Calculated properties

- TaVMoO6 in P-31c, trigonal: r2SCAN+U principal EFG component Vzz at the O site 4.20 ×10²¹ V/m², asymmetry parameter η of the O EFG tensor 0.40, magnitude of e²qQ/h at the O site 2.60 MHz, position of the highest-frequency peak in the oxygen NQR spectrum 0.757 MHz
- CeB2O4Cl in P-1, triclinic: r2SCAN+U principal EFG component Vzz at the Cl site -3.75 ×10²¹ V/m², asymmetry parameter η of the Cl EFG tensor 0.69, magnitude of e²qQ/h at the Cl site 7.42 MHz, position of the highest-frequency peak in the chlorine NQR spectrum 3.99 MHz
- Hf3Co2RhGa3 in P-62m, hexagonal: r2SCAN meta-GGA principal EFG component Vzz at the Hf site 8.90 ×10²¹ V/m², asymmetry parameter η of the Hf EFG tensor 0.19, magnitude of e²qQ/h at the Hf site 725 MHz, position of the highest-frequency peak in the hafnium NQR spectrum 155 MHz, principal EFG component Vzz at the Co site 8.26 ×10²¹ V/m², asymmetry parameter η of the Co EFG tensor 0.00
- C20H18O in P-1: r2SCAN+rVV10 principal EFG component Vzz at the O site -16.4 ×10²¹ V/m², asymmetry parameter η of the O EFG tensor 0.19, magnitude of e²qQ/h at the O site 10.2 MHz, position of the highest-frequency peak in the oxygen NQR spectrum 3.03 MHz
- stannite-type CuZn2GaS4: r2SCAN meta-GGA principal EFG component Vzz at the S site 5.68 ×10²¹ V/m², asymmetry parameter η of the S EFG tensor 0.56, magnitude of e²qQ/h at the S site 9.54 MHz, position of the highest-frequency peak in the sulfur NQR spectrum 5.01 MHz
- Ba3CaBi2O9 in P-3m1, trigonal: r2SCAN meta-GGA principal EFG component Vzz at the Ca site -0.66 ×10²¹ V/m², asymmetry parameter η of the Ca EFG tensor 0.00, magnitude of e²qQ/h at the Ca site 0.655 MHz, position of the highest-frequency peak in the calcium NQR spectrum 0.140 MHz, principal EFG component Vzz at the Bi site 12.7 ×10²¹ V/m², asymmetry parameter η of the Bi EFG tensor 0.00
- Sc3Co2IrSn3 in P-62m, hexagonal: r2SCAN meta-GGA principal EFG component Vzz at the Sc site -0.54 ×10²¹ V/m², asymmetry parameter η of the Sc EFG tensor 0.38, magnitude of e²qQ/h at the Sc site 2.89 MHz, position of the highest-frequency peak in the scandium NQR spectrum 0.611 MHz, principal EFG component Vzz at the Co site 5.09 ×10²¹ V/m², asymmetry parameter η of the Co EFG tensor 0.79
- BaMgPt2Sn in I-4m2, tetragonal: r2SCAN meta-GGA principal EFG component Vzz at the Ba site 10.1 ×10²¹ V/m², asymmetry parameter η of the Ba EFG tensor 0.00, magnitude of e²qQ/h at the Ba site 57.5 MHz, position of the highest-frequency peak in the barium NQR spectrum 28.8 MHz, principal EFG component Vzz at the Mg site 0.69 ×10²¹ V/m², asymmetry parameter η of the Mg EFG tensor 0.00